Calculated properties

With r2SCAN ΔSCF on r2SCAN+rVV10 geometries, we obtain for a surface Al atom (bonded to F and 3 N; 1.7 Å below the adsorbate-free surface's top heavy atom; one of 2 alike) beside intact adsorbed WF6 on AlN(0001) with 75% F coverage relative to the top-layer Al sites (areal coverage of 1.00 per square nanometer) (remark: its lab check passed, but had no case like this; the slab has an unscreened polarization field; a bond of the surface opens) an Al 2p3/2 final-state shift vs. the substrate line of 0.43 eV.